DFT results

Calculations on Bi_Sb in As2Hf4PSb (P-6m2) (site fraction 1/4) with r²SCAN yield a length of lattice vector a of 3.808 Å, a c lattice constant of 12.97 Å, a mean dopant–neighbour distance over the 6 closest atoms of 2.965 Å and a change in average atomic volume of 0.438 %.

Calculations on Si substituting for As (site 1 of 3) in Mo4As3P (Pm) (1 in 12) with r²SCAN yield a length of lattice vector a of 5.912 Å, a b-axis lattice constant of 3.343 Å, a c lattice constant of 6.371 Å, a mean dopant–neighbour distance over the 8 closest atoms of 2.612 Å and a change in average atomic volume of -0.603 %.

With r²SCAN, we obtain for Nb_Mg in wurtzite magnesium telluride (site fraction 1/24) a length of lattice vector a of 4.588 Å, a c lattice constant of 7.432 Å, a mean dopant–neighbour distance over the 4 closest atoms of 2.833 Å and a change in average atomic volume of 0.166 %.

Calculations on In_Al in intermetallic Ca2GaAl (Cmcm) (site fraction 1/8) with r²SCAN yield a length of lattice vector a of 9.276 Å, a b-axis lattice constant of 7.669 Å, a c lattice constant of 5.584 Å, a mean dopant–neighbour distance over the 4 closest atoms of 2.836 Å and a change in average atomic volume of 1.021 %.